Simulation summary

- SnS2 (P-3m1), 1T, (0001)[2-1-10] shear, other stresses relaxed: r2SCAN+rVV10 (remark: the indices depend on the axes' setting, which may be turned 180° about c from the usual one) gap between the layers (at 7.8% shear strain) 3.097 Å, gap between the layers (at 8.8% shear strain) 3.112 Å, gap between the layers (at 10.5% shear strain) 3.136 Å
- C (P6_3/mmc), graphite-like structure, under pure shear stress on (10-10) along [-12-10]: r2SCAN+rVV10 (remark: past the first instability in r2SCAN+rVV10) gap between the layers (at 1.4% shear strain) 3.334 Å, gap between the layers (at 3.5% shear strain) 3.334 Å, gap between the layers (at 7% shear strain) 3.332 Å, gap between the layers (at 10.5% shear strain) 3.329 Å, gap between the layers (at 14% shear strain) 3.329 Å, gap between the layers (at 17.5% shear strain) 3.312 Å